Calculated properties

GGA-PBEsol gives a neutral As vacancy in ZrNi5As (zirconium nickel arsenide) (P4/mmm, #123) (28 atoms per supercell) a D(E) averaged from about 0.4 eV below to about 0.4 eV above E_F of 0.369 states/eV per atom.